Computed values

| formula | space group | system | theory | remark | result |
|---|---|---|---|---|---|
| Hf5Se4 (110) | I4/m | 14.6 Å film | DFT-PBEsol | - | E_vac − EF 3.50 eV |
| Zr3MnAl3Si2 (10-10) | P-62m | 22.7 Å film | r²SCAN+rVV10 | - | mean density of states in a window of roughly ±0.2 eV centred on EF 0.430 states/eV per atom |
| Pb6SSe2Te3 | P1 | - | TASK | - | computed maximum gap around the Fermi energy 1.349 eV; computed HOMO-LUMO gap 1.349 eV |
| K2NaBi | P63/mmc | neutral K vacancy, 32-atom cell, from the pure elements | r²SCAN+rVV10 | - | formation energy E_f 1.44 eV |
| SrReF6 | Fm-3m | - | DFT-PBEsol | - | Hill shear modulus 18.50 GPa; modulus of elasticity (Hill average) 49.70 GPa; elastic modulus C11 136.9 GPa; elastic modulus C12 10.85 GPa; elastic modulus C44 5.41 GPa; largest local magnetic moment (spin contribution) 1.704 μ_B |
| Zr3CoSi2 | Pnma | - | SevenNet-l3i5 (machine-learned potential) | without LO-TO splitting | highest optical phonon frequency at Γ 362 1/cm |
| CuMnGaSe3 | P1 | - | DFT-PBEsol | - | mean density of states in a window of roughly ±0.4 eV centred on EF 0.172 states/eV per atom; spin polarisation near the Fermi level -53.31 %; largest local magnetic moment (spin contribution) 4.161 μ_B |
| LiCu2Ag2Zn4 | Immm | - | r²SCAN+SOC | - | enthalpy of formation -0.06 eV per atom |